rhombohedral Mg2InTaO6 (#146) | HSE06 | lattice thermal conductivity along a at 300 K by the Boltzmann equation in HSE06: 7.81 W/(m K) | lattice thermal conductivity along b at 300 K by the Boltzmann equation in HSE06: 7.81 W/(m K) | lattice thermal conductivity along c at 300 K by the Boltzmann equation in HSE06: 8.36 W/(m K) | free path beyond which half of the heat is carried at 300 K by the Boltzmann equation in HSE06: 57.5 nm | mean lattice thermal conductivity with one isotope of each element at 300 K by the Boltzmann equation in HSE06: 8.01 W/(m K) | share of the heat-carrying phonons' scattering that is by four-phonon collisions at 300 K by the Boltzmann equation in HSE06: 4.1 %
tetragonal MgSnP2 (#122) | r2SCAN | lattice thermal conductivity in its best direction at 300 K by the Boltzmann equation in r2SCAN: 21.48 W/(m K)
orthorhombic Y2NiGaGe5 (#38) | phonons alone in r2SCAN, at 300 K | mean free path of electrons at 300 K in r2SCAN: 4.6 nm
tetragonal Cd4MnTe5 (#82) | r2SCAN (remark: without scattering by spins) | lattice thermal conductivity along a at 300 K by the Boltzmann equation in r2SCAN: 5.04 W/(m K) | lattice thermal conductivity along b at 300 K by the Boltzmann equation in r2SCAN: 5.04 W/(m K) | lattice thermal conductivity along c at 300 K by the Boltzmann equation in r2SCAN: 4.73 W/(m K) | mean lattice thermal conductivity with one isotope of each element at 300 K by the Boltzmann equation in r2SCAN: 4.99 W/(m K) | lattice thermal conductivity in its best direction at 300 K by the Boltzmann equation in r2SCAN: 5.04 W/(m K)
trigonal Ni3Be2Si (#164), gap: HSE06, wavelength: 365, period: 100, width: 30, height: 150 | Meep, on PBEsol | wire-grid extinction ratio at 365 nm: 17.0 dB | wire-grid transmittance at 365 nm: 65 %
hexagonal YCuSi (#194) | r2SCAN | formation energy: -0.7 eV per atom
tetragonal Ag2HgSiTe4 (#121) | r2SCAN | electron-phonon coupling λ with 0.05 holes per atom in r2SCAN: 0.307 | logarithmic mean energy of the phonons that couple with 0.05 holes per atom in r2SCAN: 6.3 meV | superconducting temperature by anisotropic theory with 0.05 holes per atom in r2SCAN: 0.0 K | superconducting temperature with 0.05 holes per atom in r2SCAN: 0.0 K
Ba3NiO4 (Pbam) | r2SCAN | magnetic moment: 0.0 μB per atom
tetragonal Pd5SnTe2 (#139) | r2SCAN | bulk modulus: 36 GPa
cubic Ca4Rh3 (1 1 1) (#220) | r2SCAN (remark: perhaps lowered by a distortion) | surface energy: 0.3 J/m²
Ba3ScTe5 (P63/mcm), (21-30) surface | r2SCAN+rVV10 | surface energy: 0.6 J/m²
orthorhombic Y3GaO6 (#36) | r2SCAN | lattice thermal conductivity along a at 300 K by the Boltzmann equation in r2SCAN: 5.59 W/(m K) | lattice thermal conductivity along b at 300 K by the Boltzmann equation in r2SCAN: 4.37 W/(m K) | lattice thermal conductivity along c at 300 K by the Boltzmann equation in r2SCAN: 7.23 W/(m K) | free path beyond which half of the heat is carried at 300 K by the Boltzmann equation in r2SCAN: 50.9 nm | mean lattice thermal conductivity with one isotope of each element at 300 K by the Boltzmann equation in r2SCAN: 5.74 W/(m K) | share of the heat-carrying phonons' scattering that is by four-phonon collisions at 300 K by the Boltzmann equation in r2SCAN: 5.0 %
Y2Pt2O7 (Fd-3m) | HSE06, of the electrons alone, at long wavelengths | birefringence: 0.000 | refractive index: 2.369
Cu2BeSnTe4 (I-4), (100) surface | r2SCAN+rVV10 | surface energy: 0.6 J/m²
rhombohedral CdSn2Sb2 (#166) | r2SCAN+rVV10 | magnetic moment: 0.0 μB per atom
hexagonal CaScSbTe (#186) | r2SCAN+rVV10 (remark: without spin-orbit coupling) | calculated band gap: 0.3 eV